Computed values

When the germanium self-interstitial (Geᵢ) in zinc blende SiGe (space group F4̄3m) (an ordered alloy, charge +1, spin 1/2, about Cs symmetry, nucleus: Si with 4 Ge at 2.40 to 2.51 Å and 1 Si at 2.44 Å, 2.44 Å from the atom with the most spin, mean of 2 alike) is calculated with r2SCAN on HSE06 geometries (remark: this charge is never the stable one), the Voronoi spin population of the atom is 0.038 electrons.

When body-centered tetragonal In ((110) top surface, current along [1-11], single crystal with fully diffuse surfaces) is calculated with r2SCAN + a Boltzmann size-effect model, the thin-film resistivity at 295 K and 5 nm thickness is 18.2 μΩ-cm, the thin-film resistivity at 295 K and 10 nm thickness is 14.1 μΩ-cm and the thin-film resistivity at 295 K and 20 nm thickness is 11.9 μΩ-cm.

When CH₂NC(ads) on NiSi(111) with Ni/Si termination is calculated with r2SCAN+rVV10//rev-vdW-DF2 (remark: the same calculation in rev-vdW-DF2 missed its lab check), the formation energy (gas-phase references: CH₄, NH₃, H₂) is 2.86 eV.

When the gas-phase reaction ZrCl3(NiPr2) → ZrHCl3 + iPrN=CMe2 is calculated with CCSD(T)//PBE0-D3(BJ) (remark: not checked against measurements; the saddle lies below the separated products), the enthalpy of activation at 298 K (one step) is 171.0 kJ/mol.

We ran r2SCAN on an O atom (bonded to 1 In and 2 Ga; 2.62 Å from the defect) at interstitial H (charge -1; as a hydroxyl; nearest metals Ga at 2.5 Å, Ga at 2.5 Å, Ga at 2.5 Å, In at 2.5 Å and Ga at 3.1 Å) in amorphous In-Ga-O with In:Ga = 1:1 (remark: such values missed their lab check; a learned potential made the glass; metals trap two of the electrons, and in HSE06 such forms are almost never as stable as charge +1; includes a lasting rearrangement of the glass) and found that its ¹⁷O NMR quadrupolar coupling parameter C_Q is 3.16 MHz and its EFG asymmetry parameter η is 0.37.

When an isolated system of one neutral bromine atom and one neutral krypton atom (lowest electronic state found) is calculated with scalar-relativistic r2SCAN, the HOMO eigenvalue at an interatomic distance of 0.3 Å is -4.06 eV, the HOMO eigenvalue at an interatomic distance of 0.35 Å is -3.92 eV, the HOMO eigenvalue at an interatomic distance of 0.4 Å is -2.98 eV, the HOMO eigenvalue at an interatomic distance of 0.45 Å is -3.40 eV, the HOMO eigenvalue at an interatomic distance of 0.5 Å is -4.20 eV and the HOMO eigenvalue at an interatomic distance of 0.6 Å is -3.44 eV.

We ran r2SCAN+rVV10 on AlMe2Cl adsorbed on β-Si3N4(0001) with 6.0 Si-H and 6.0 NH per nm² (coverage 0.67 per nm², intact) and found that its closest bonding distance of adsorbate Al to surface N is 2.13 Å, its closest H···Cl hydrogen-bonding contact, surface N-H as donor is 2.50 Å, its largest change in Al-Cl bond length on adsorption is 0.071 Å and its largest change in Al-C bond length on adsorption is 0.031 Å.

When the dissociation of adsorbed Ta(CH₂)(CH₃) into adsorbed Ta(CH₃) and CH₂ on the Al-terminated Al₃Ta(110) surface is calculated with rev-vdW-DF2 (remark: this method missed its lab check; the saddle has no imaginary mode on a rigid slab), the activation energy from the adsorbed reactant is 1.08 eV.

We ran r2SCAN-D4 on a saddle from the learned potential OrbMol-v2 on the bimolecular oxidative-addition reaction between CuCl(g) and CH₃CH₂I(g) producing Cu(C₂H₅)ClI(g) (remark: not checked against measurements; DFT didn't confirm this saddle; backside and radical paths weren't searched) and found that its E_el(TS) − ΣE_el(isolated reactants) for the singlet path is -107.9 kJ/mol.

When a single Ni adatom on Mo(110) is calculated with PBEsol (remark: the same calculation in r2SCAN+rVV10 missed its lab check on metal adatoms), the adsorption energy relative to the free atom (negative = bound) is -5.210 eV.

We ran r2SCAN on an O atom (bonded to 3 Ga; 2.85 Å from the defect) at an O vacancy (charge +2; the missing O was bonded to 2 In, 1 Ga and 1 Zn; nearest metals Zn at 2.5 Å, In at 2.5 Å, Ga at 2.7 Å, In at 2.8 Å and Zn at 3.1 Å) in amorphous InGaZnO4 (remark: not checked against measurements; a learned potential made the glass; without the cell's charged background, about 0.2 eV higher per unit of positive charge; with the core hole its sign may differ) and found that its initial-state contribution to the O 1s binding energy shift from the average over O atoms in the defect-free film is -0.35 eV and its defect-induced initial-state shift in the O 1s binding energy of the same atom is -0.39 eV.

When one Pd atom on free-standing pristine monolayer 1H-MoSe2 is calculated with rev-vdW-DF2 on r2SCAN+rVV10 geometries (remark: not checked against measurements), the E_b for penetration through the sheet, from the landing site is 3.31 eV.

When a shorted capacitor of polar (Pca21) HfO2 (001) between W-ended WN(0001) electrodes (8 cation planes thick, NiAs-type WN strained to fit the film, abrupt single-domain model, polarization counted from cubic fluorite) is calculated with PBEsol with a finer k-mesh on r2SCAN+rVV10 geometries (remark: the same calculation in r2SCAN+rVV10 missed its lab check; the electrode is strained by up to 6.7%; includes any change in the interface's bonding), the ferroelectric modulation of the electron barrier height (polarisation away from minus towards the electrode) is -0.40 eV.

We ran r2SCAN+rVV10 on interstitial Al in 2H-MoSe2 (space group P63/mmc) and found that its Bader charge of the Al atom in charge state +2 is 2.05 e and its Bader charge of the Al atom in charge state +1 is 1.87 e.

We ran harmonic transition-state theory on RPBE//rev-vdW-DF2 on the dissociation of adsorbed SiI₂CH₂CHCH₂ into adsorbed CH₂CHCH₂ and SiI₂ on the Si-terminated NiSi₂(111) surface (remark: a reactant or product has no intact minimum; further bonds break past the saddle) and found that its lg(k_fwd/s⁻¹) at 200 °C is 3.4, its lg(k_fwd/s⁻¹) at 300 °C is 5.4 and its lg(k_fwd/s⁻¹) at 400 °C is 6.8.

When B on Si's site next to a vacancy of Si in diamond cubic Si (space group Fd-3m) (charge 0, spin 1/2, about Cs symmetry, nucleus: Si with 4 Si at 2.36 Å, 5.9 Å from the atom with the most spin, mean of 2 alike) is calculated with DD-PBE0 on HSE06 geometries, the Voronoi spin population of the atom is 0.017 electrons.

When AbC AcB-stacked antiparallel bilayer SnS₂ (sites lettered from the bottom, anions in capitals) is calculated with r2SCAN+rVV10, the vdW gap d_vdW (atomic plane to atomic plane) is 3.064 Å, the in-plane rigid-layer mode frequency is 18.8 1/cm and the rigid-layer breathing mode frequency is 32.0 1/cm.

We ran PBEsol on the Σ5 (310)[001] symmetric tilt grain boundary in fcc Cu (pulled along its normal at 0 K with the lateral lattice held, 40-site bicrystal 3.6 Å across at its narrowest with boundaries 12 Å apart, 450 eV cutoff) (remark: not checked against measurements; usually a few % past an instability) and found that its ideal tensile strength (maximum normal stress) is 18.6 GPa.

When an isolated pair of neutral Co and Re atoms (lowest electronic state found, head-on collision, by centre-of-mass energy) is calculated with scalar-relativistic CCSD(T) (remark: not checked against measurements; lacks spin-orbit coupling, which matters here), the minimum approach distance at an energy of 10 eV is 1.487 Å, the minimum approach distance at an energy of 30 eV is 1.283 Å and the minimum approach distance at an energy of 100 eV is 1.058 Å.

When Fᵢ migration in TiSi₂ (space group Cmcm) is calculated with r2SCAN (remark: not checked against measurements), the energy barrier to diffusion parallel to the (010) plane uncorrected for zero-point vibrations is 0.43 eV and the energy barrier to diffusion parallel to the (010) plane including zero-point vibrational energy is 0.41 eV.

We ran r2SCAN+rVV10 on Ca and Ti co-doped wurtzite AlN (16.7% and 16.7% of cation sites, respectively) ((0001) film at -3% biaxial strain, one quasi-random Al32Ca8Ti8N48 cell, single domain) and found that its e33^clamped-ion is -0.74 C/m2, its e33 (internal-strain contribution) is 1.68 C/m2 and its elastic stiffness coefficient C33, clamped-ion contribution is 421 GPa.

We ran RPBE//rev-vdW-DF2 on CH₃NCCH₂ on Ru(101̄1) (remark: the same calculation in rev-vdW-DF2 missed its lab check on binding energies) and found that its harmonic ΔG_ads at 200 °C, 10 Pa is -0.67 eV, its harmonic ΔG_ads at 300 °C, 10 Pa is -0.37 eV and its harmonic ΔG_ads at 400 °C, 10 Pa is -0.07 eV.

When the gas-phase reaction SnMe(NMe2)3 + H2O → Sn(NMe2)3(OH) + CH4 is calculated with transition-state theory on CCSD(T)//PBE0-D3(BJ) (remark: not checked against measurements; the barrier from the reactants' complex may be much higher), the base-10 logarithm of the per-molecule reaction rate in s⁻¹ at 200 °C and p(co-reactant) = 100 Pa is -13.5, the base-10 logarithm of the per-molecule reaction rate in s⁻¹ at 300 °C and p(co-reactant) = 100 Pa is -10.8 and the base-10 logarithm of the per-molecule reaction rate in s⁻¹ at 400 °C and p(co-reactant) = 100 Pa is -8.8.

When O-vacancy defect in a-In-Ga-Zn-O of metal composition In:Ga:Zn = 4:1:1 (atomic) (174-atom sample no. 1) is calculated with DD-PBE0 + transition-state theory with r2SCAN prefactors (remark: a learned potential made the glass; not checked against measurements; the highest saddle's energy is only estimated), the lg(D / cm² s⁻¹) at 100 °C for q = +2 is -20.5, the lg(D / cm² s⁻¹) at 200 °C for q = +2 is -16.5, the lg(D / cm² s⁻¹) at 300 °C for q = +2 is -13.8 and the lg(D / cm² s⁻¹) at 400 °C for q = +2 is -11.8.